DFT results

gaseous ReF; r2SCAN-D4//PBE0-D3(BJ) (remark: a ground state's spin is unsure); energy of the septet relative to the quintet -8 kJ/mol
gaseous ReCl; ωB97M(2)//PBE0-D3(BJ) (remark: a ground state's spin is unsure); energy of the septet relative to the quintet -7.2 kJ/mol